ordered Ba₀.₅Sr₀.₅ZnSn [P3̄m1, #164], (112̄0) slab, 6.9 Å film by PET-OMAD-S (machine-learned potential) => surface energy per unit area 0.78 J m⁻²
WNi2 [Immm], (110) surface, 10.6 Å film by HISS (remark: doubtful: it includes the strain energy of another functional's geometry) => surface energy per unit area 2.87 J m⁻²
Zn₄Sc₅La [P4/mmm, #123], (110) slab, 4.7 Å film by MACE-MPA-0 (machine-learned potential) => surface energy per unit area 1.07 J m⁻²
PdCaBN [P4/nmm, #129], (100) slab, 5.6 Å film by r²SCAN => surface energy per unit area 1.40 J m⁻²
Co₂CaSiP [I4mm, #107], (100) slab, 3.8 Å film by LDA (remark: doubtful: it includes the strain energy of another functional's geometry) => surface energy per unit area 1.93 J m⁻²
SnMgP [P4/nmm, #129], (100) slab, 17.5 Å film by LDA (remark: doubtful: it includes the strain energy of another functional's geometry) => surface energy per unit area 0.54 J m⁻²
Al₃Fe₂Ru [P4/mmm, #123], (110) slab, 6.2 Å film by HISS (remark: doubtful: it includes the strain energy of another functional's geometry) => surface energy per unit area 1.66 J m⁻²
Ga₃PtMg₃Ge₂ [P6̄2m, #189], (101̄0) slab, 17.5 Å film by GGA-PBEsol => surface energy per unit area 0.86 J m⁻²
Mo₄W₂Ta₂Ti [C2/m, #12], (001) slab, 13.4 Å film by r²SCAN => surface energy per unit area 2.89 J m⁻²
RhU₂C₂ [I4/mmm, #139], (001) slab, 18.5 Å film by mBEEF (remark: doubtful: it includes the strain energy of another functional's geometry) => surface energy per unit area 1.84 J m⁻²
ordered In₁.₅Al₀.₅NAs [Cm, #8], (010) slab, 7.3 Å film by PET-MAD-S 1.6 (machine-learned potential) => surface energy per unit area 0.39 J m⁻²
WMg₃O₆ [P2₁/c, #14], (001) slab, 11.3 Å film by HSE => surface energy per unit area 1.16 J m⁻²
dibarium silicate [P2₁/m, #11], (010) slab, 11.4 Å film by HSE12s (remark: doubtful: it includes the strain energy of another functional's geometry) => surface energy per unit area 0.57 J m⁻²
Co5Ni [P-62m], (10-10) surface, 3.7 Å film by GGA-PBEsol => surface energy per unit area 3.03 J m⁻²
AlB2N2P [I-4m2], (100) surface, 8.9 Å film by r²SCAN => surface energy per unit area 1.44 J m⁻²
Zn₄Sc₃Si₂ [P6̄2m, #189], (101̄0) slab, 5.6 Å film by r²SCAN => surface energy per unit area 1.67 J m⁻²
Ru₆NbHf₅ [Immm, #71], (001) slab, 13.6 Å film by GGA-PBEsol => surface energy per unit area 2.33 J m⁻²
SrRuNiO6 [P312], (11-20) surface, 7.5 Å film by r²SCAN (remark: doubtful) => surface energy per unit area 0.78 J m⁻²
Sn₆CuAu₅ [P3̄1m, #162], (112̄0) slab, 7.4 Å film by HSE (remark: doubtful: it includes the strain energy of another functional's geometry) => surface energy per unit area 0.67 J m⁻²
CuPtLa₂Ge₄ [Amm2, #38], (010) slab, 8.7 Å film by GGA-PBEsol => surface energy per unit area 1.25 J m⁻²
In₃P₂As [P6₃mc, #186], (101̄0) slab, 3.6 Å film by GGA-PBEsol => surface energy per unit area 0.47 J m⁻²
SnHfSr₂O₆ [I4/m, #87], (100) slab, 11.4 Å film by r²SCAN => surface energy per unit area 1.41 J m⁻²
HfTa2Nb2 [R-3m], (0001) surface, 9.5 Å film by HSE (remark: doubtful: it includes the strain energy of another functional's geometry) => surface energy per unit area 2.76 J m⁻²
Cu₅P₂ [Ibam, #72], (010) slab, 11.1 Å film by PET-OMAD-S (machine-learned potential) => surface energy per unit area 1.03 J m⁻²